DFT (r2SCAN) run on amorphous tin germanium zirconium oxide (Ge/(Sn+Ge+Zr) = 0.21, Zr/(Sn+Ge+Zr) = 0.06) (remark: a learned potential made the glass) finished: zero-frequency dielectric constant = 12.794
DFT (r2SCAN) run on amorphous Si-Al-O-N (cation ratio Si:Al = 53:47, N/(N+O) = 0.25) (remark: a learned potential made the glass) finished: zero-frequency dielectric constant = 7.090
DFT (r2SCAN) run on amorphous tantalum niobium oxide (Nb/(Ta+Nb) = 0.47) (remark: a learned potential made the glass) finished: zero-frequency dielectric constant = 19.479
DFT (r2SCAN) run on amorphous Si-Mg-B-O-N (cation ratio Si:Mg:B = 57:37:6, N/(N+O) = 0.54) (remark: a learned potential made the glass) finished: zero-frequency dielectric constant = 8.277
DFT (r2SCAN) run on amorphous Si0.934B0.066:H (24 at.% H, ρ = 1.995 g/cm³) (remark: a learned potential made the glass) finished: zero-frequency dielectric constant = 14.137
DFT (r2SCAN) run on amorphous Ta0.57Zr0.43Ox (remark: a learned potential made the glass) finished: zero-frequency dielectric constant = 22.537
DFT (r2SCAN) run on amorphous Ge–Te–Se (22 at.% Ge, 63 at.% Te and 15 at.% Se) (remark: a learned potential made the glass) finished: zero-frequency dielectric constant = 27.249
r²SCAN+rVV10 run on amorphous As–Te–Se (13 at.% As, 31 at.% Te and 56 at.% Se) (remark: a learned potential made the glass) finished: zero-frequency dielectric constant = 22.9